Simulation summary

r2SCAN meta-GGA run on rhombohedral TcCuF6 (space group R-3), biaxial ε_∥ = +0.75%, (0001) plane (remark: doubtful: the average over energy may be far from the value at the Fermi level itself, and can even change the other way) finished: electronic density of states near the Fermi level (within about 0.2 eV) = 1.504 states/eV per atom